Calculated properties

DFT-HSE06 gives KHClF (Ima2) a calculated E_gap of 6.53 eV.